Zn₈S₃Se₃Te₂ (space group No. 156), neutral Se on the Te site (site 1 of 2), supercell size: 48 atoms by RS-DDH => calculated max. energy gap near E_F 1.358 eV, calculated highest occupied to lowest unoccupied eigenvalue gap 1.358 eV
RbScTl₂I₆ (space group No. 146) by DSH => calculated max. energy gap near E_F 4.476 eV, calculated highest occupied to lowest unoccupied eigenvalue gap 4.476 eV